When the etch step (*O)SiF3 + HF(g) + HF(g) → *OH + HF(g) + SiF4(g) (HF breaking the last Si-O back bond, with a second HF as the proton's relay; once the site has reacted with 1 HF) on amorphous SiO2 with 4.1 OH per nm² (at a site where one Si atom starts bonded to F at 1.56, F at 1.57, F at 1.57, O at 1.59 Å, 1.45 nm² cell) is calculated with ωB97M-V//r2SCAN+rVV10 with a CCSD(T) cluster correction (remark: r2SCAN+rVV10 missed its lab check on barriers; one patch of a glass that a learned potential made; one site of one small amorphous model; the surface is metastable, as it has a lower form), the barrier height measured from the adsorbed state is 1.54 eV, the transition state energy with respect to the separated reactants is 0.43 eV and the transition-state energy relative to the adsorbed products is 1.39 eV.